r²SCAN predicts that monoclinic Sc-Zr-Rh compound ScZr4Rh (C2/m, #12) has a resistivity times mean free path along worst axis of 27.2 ×10⁻¹⁶ Ω m².